Calculations on orthorhombic antipolar HfO2 (space group No. 61, Pbca) containing strontium on 6.25% and tungsten on 6.25% of its cation sites (no applied stress, one SQS realization with cell contents Hf28Sr2W2O64) with LDA (remark: not checked against measurements) yield a shortest axis of the pseudocubic unit cell of 4.980 Å, a middle pseudocubic lattice parameter of 5.030 Å and a long-axis lattice parameter of the pseudocubic cell of 5.185 Å.
With r2SCAN+rVV10, we obtain for the reaction H(g) + F* → HF(g) (abstraction by a radical) at a surface Ge atom on fluorine-covered germanium (001) 2×1 surface (surface supercell of 2.56 nm²) a ΔZPE of reaction (separated reactants → separated products) of 0.19 eV.
Calculations on the etch step *Ga + *OH + HBr(g) → *Ga-Br + H2O(g) (HBr turning OH into H2O) on β-Ga2O3(010) hydroxylated to 5.8 terminal OH and 5.8 bridging OH per nm² (in-plane cell area of 1.37 nm²) with HSE06-D3(BJ)//r2SCAN+rVV10 (remark: not checked against measurements; a barrierless path may exist; a better way to the gas may need less; a higher saddle may lie on the way; the saddle covers only a later part of the step) yield an effective activation energy Ea,eff (largest rise from any state to any subsequent state, desorption included) of 1.25 eV.
Calculations on the gas-phase dissociative ionization e⁻ + MgCp(SiH3) → MgCp + SiH3⁺ + 2 e⁻ with r2SCAN-D4//ωB97X-D3(BJ) (remark: not checked against measurements) yield a thermochemical threshold Eth(0 K) of 10.77 eV.
With RPBE//r2SCAN+rVV10, we obtain for the reaction O-H* + O-Ti(C5H5)(NMe2)2* → (O)2Ti(C5H5)(NMe2)* + HNMe2 (later ligand exchange; following O-H* + TiCp(NMe2)3 → O-Ti(C5H5)(NMe2)2* + HNMe2; the grafted Ti is bonded to one O of the surface) on a-SiO2 surface with an areal OH density of 4.1 × 10¹⁴ cm⁻² (simulation cell of area 1.45 nm²) (remark: r2SCAN+rVV10 missed its lab check on barriers; one patch of a glass that a learned potential made) an activation energy Ea of 0.42 eV, a reverse barrier from the adsorbed products of 0.58 eV and an overall ΔE‡ including the desorption step (greatest rise from any state to any that follows it) of 0.42 eV.
With HSE06, we obtain for aluminum-site germanium complexed with aluminum-site calcium in 2H-aluminum nitride (lowest-energy configuration for each charge state) (remark: the pair may not be bound; not checked against measurements) a lowest principal elastic dipole moment at charge -2 and EF = Ev (positive sign: defect expands the lattice) of 21.4 eV, an intermediate principal value of the elastic dipole tensor (positive = expansive) for charge state -2, Fermi level at the VBM of 32.9 eV and an elastic dipole tensor, max. principal value (q = -2, EF at VBM, > 0 for expansion) of 34.3 eV.
Calculations on an interstitial manganese atom complexed with a substitutional gold atom in diamond cubic silicon (Fd-3m) (charge -1, spin 5/2, about C3v symmetry, nucleus: Mn with 9 Si at 2.50 to 2.76 Å and 1 Au at 2.52 Å, part of the defect and with the most spin) with DD-PBE0 on HSE06 geometries (remark: transition-metal guests' couplings missed their lab check; sensitive to the k-mesh; rough, as it's sensitive to the k-mesh; the orbital term is left out, and may be large) yield an A_iso(⁵⁵Mn) of -20.8 MHz and a dipolar part T of the ⁵⁵Mn hyperfine interaction (A∥ = a_iso + 2T) of -3.28 MHz.
Calculations on the aqueous Ti(OH)3-OTi(OH)3 + HF2⁻ reaction (Ti–O cleavage, TiO2 cluster model) (6 additional explicit H₂O, etchant at 1 mol L⁻¹, path starting with binding of the new group at the metal center) with LC-ωPBE-D3(BJ)/SMD//B3LYP-D4 (remark: this method missed its lab check; the change with temperature is unreliable; a lower path may exist; the metal has fewer neighbors than in many solids, so may react far more easily than its film; the metal may hold too few waters; ωB97M-V's barriers on metals are below measured ones; forms with a further bridge, which can be much lower, were left out) yield a log10 of the per-bond transition state theory rate in s⁻¹ at 80 °C in 1 M etchant of 8.4.
With PBE0-D3(BJ)//ωB97X-D3(BJ), we obtain for the gas-phase dissociative electron attachment e⁻ + Hf(OMe)4(PMe3) → Hf(OMe)3(PMe3)⁻ (as loosely held pieces) + OCH3 (remark: not checked against measurements) a thermochemical threshold Eth(0 K) of 4.82 eV.
With DD-r2SCAN, we obtain for Mg on Zr's site next to Ti on Zr's site in monoclinic ZrO2 (P21/c) (in its lowest form at each charge) (remark: not checked against measurements) a V_rel (q = 0) of -4.8 Å^3, a rate of change of formation energy with (001) in-plane biaxial tensile strain at charge 0 of 137 meV/% and a dE_f/dε (uniaxial stress ∥ [100], tensile ε > 0, q = 0) of -16 meV/%.
Calculations on a polar Pca2_1 Hf0.5Zr0.5O2(001) slab between the Ti faces of two TiN(111) electrodes shorted together (8 cation planes thick, ordered alloy, rock-salt TiN strained to fit the film, single domain, polarization counted from cubic fluorite, with Sn in place of all the outermost cations at its top interface, at the top electrode) with RPBE on r2SCAN+rVV10 geometries (remark: the same calculation in r2SCAN+rVV10 missed its lab check; an interface reacted; includes any change in the interface's bonding) yield a change in electron Schottky barrier height on polarization reversal (P away from minus toward the electrode) of 0.76 eV.
Calculations on wurtzite GaN alloyed with Li and Ta at 16.7% and 16.7% of the cation sites, respectively (no applied stress, one SQS realization with cell contents Ga32Li8Ta8N48) with r2SCAN+rVV10 (remark: not checked against measurements) yield an a lattice parameter of 3.257 Å and a c of 5.117 Å.
Calculations on a 3-layer stack of WSi2N4 in AbBcBbA BcCaCcB AbBcBbA stacking (registry given bottom first, anions in caps) with optB86b-vdW (remark: not checked against measurements; this method probably binds layers somewhat too strongly) yield an Eb per interface of 27.48 meV Å⁻².
Calculations on a C atom (bonded to H, 2 C and Hf; one of 5 alike) of intact adsorbed HfCp(NMe2)3 on amorphous HfO2 with 6.7 F per nm² (coverage 0.84 per nm²) with PBEsol ΔSCF on r2SCAN+rVV10 geometries (remark: its lab check passed, but had no case like this; one small patch, and a learned potential made the glass; the surface is metastable, as it has a lower form) yield a BE(C 1s) relative to E_vac of the surface prior to adsorption (single-line experimental calibration) of 290.74 eV.
Calculations on S migration by the interstitial mechanism in Co (P63/mmc) (ferromagnetic, at the highest saddle for diffusion within the (001) plane, S next to 6 Co, host Co displaced off the lattice sites) with RPBE (remark: rough, from a coarse k-mesh) yield a defect relaxation volume of 18.4 Å^3.
Calculations on silicon-site copper in 3C-silicon carbide (3C polytype, charge 0, spin 3/2, about Td symmetry, nucleus: Si with 4 C at 1.88 to 1.89 Å, 5.34 Å from the atom with the most spin, mean of 12 alike) with PBEsol on HSE06 geometries yield a spin density integrated over the atom's Voronoi cell of 0.000 electrons.
Calculations on an O atom (neighbours Ga at 1.87 Å (which has 4 O), Zn at 1.95 Å (4 O), In at 2.07 Å (4 O); 3.2 Å from the defect) at an O vacancy (charge +2; the missing O was bonded to 1 In and 2 Ga; nearest metals In at 1.9 Å, Ga at 2.2 Å, Ga at 2.7 Å, Ga at 3.4 Å and Ga at 3.5 Å) in a-In–Ga–Zn–O with cation ratio In:Ga:Zn = 3:2:1 with r2SCAN ΔSCF (remark: not checked against measurements; a learned potential made the glass; includes a lasting rearrangement of the glass; without the cell's charged background, about 0.2 eV higher per unit of positive charge) yield a core-electron binding energy shift ΔCEBE of O 1s from the O mean in the defect-free film of 0.54 eV.
With harmonic transition-state theory on RPBE//rev-vdW-DF2, we obtain for the conversion of adsorbed CH2CHCH and adsorbed oxygen into adsorbed CHCHCH and adsorbed OH on Pt(111) a log10 of the forward rate coefficient in s⁻¹ per surface site at 200 °C, for unit coverages of the reactants of 1.4, a log10 of the forward rate coefficient in s⁻¹ per surface site at 300 °C, for unit coverages of the reactants of 3.5, a log10 of the forward rate coefficient in s⁻¹ per surface site at 400 °C, for unit coverages of the reactants of 5.0 and a log10 of the reverse rate coefficient in s⁻¹ per surface site at 300 °C, for unit coverages of the reacting species of 4.6.
With HISS, we obtain for In-for-As substitution near the interface of HfO2 with In-terminated InAs(001) (8.2 Å from interface 1 toward the InAs bulk, top cation-terminated (001) InAs/HfO2 boundary, bonds to 4 In) (remark: one site in one model; not converged with the cell's size; the same calculation in HSE06 missed its lab check) an effective correlation energy U_eff at charge state +1 of 0.27 eV.
Calculations on an added O atom (bonded to 2 Hf at 1.93 to 1.97 Å with an angle of 111°; 4.1 Å into the monoclinic HfO2(010) from the electrode's outer plane) at interstitial O (4.1 Å into the monoclinic HfO2(010) from the electrode's outer plane) in a stack of MIM structure with a monoclinic HfO2(010) dielectric and TiN(001) electrodes with r2SCAN ΔSCF (remark: atoms' shifts narrowly missed their lab check; one small model of the interface; the stack has a lower, rebuilt form; includes a wider rearrangement of the stack; atoms move off their sites; the shift's zero is unsure by a few tenths of an eV) yield an O 1s core-level shift relative to the mean binding energy 3 to 5.5 Å from the metal in defect-free monoclinic HfO2(010) of -1.30 eV.
Calculations on the aqueous cleavage of the Si-O bond of Si(OH)3-OB(OH)3⁻ (a cluster model of borosilicate glass) by HO2⁻ (keeping its O-O bond) (3 further explicit waters, etchant at 1 mol/L, associative path) with LC-ωPBE-D3(BJ)/SMD//B3LYP-D4 (remark: this method missed its lab check; continuum solvation is poor at so high a charge) yield a free energy of activation ΔG_act (25 °C, max. rise from reactants or any prior minimum) of 66.7 kJ mol⁻¹ and a log10 of the per-bond transition state theory rate in s⁻¹ at 25 °C in 1 M etchant of 1.1.
Calculations on Hf (P63/mmc) (in tension along [10-10], other stresses relaxed) with r2SCAN yield a lowest vibrational frequency of a small supercell strained 5% in tension (rigid translations removed, imaginary shown as negative) of 0.84 THz.
With ωB97M-V//ωB97X-D3(BJ), we obtain for the gas-phase dissociation AlCl2(iPr-amd)⁻ → AlCl(iPr-amd) + Cl⁻ (iPr-amd: N,N'-diisopropylacetamidinato) (remark: not checked against measurements; the ion is at best metastable; a dipole-bound anion wouldn't show in this basis) a reaction energy for dissociation at 0 K of 1.86 eV.
Calculations on AlSb:Be (F-43m, [Be] = 1.1×10²¹ cm⁻³, 6.25% of the Al sublattice) (neutral dopant repeated periodically, cell clamped at the dopant-free r2SCAN+rVV10 lattice, SO coupling ignored) with HSE06 on r2SCAN geometries (remark: not checked against measurements) yield a doped-to-undoped band velocity ratio at the Fermi surface, corrected for supercell band folding of 1.01, a spectral weight of the band crossing EF after unfolding of 97 %, a Be-derived fraction of the band at the Fermi level EF of 1.6 % and a projected weight of the undoped band on the atom to be replaced, at the Fermi surface of 0.9 %.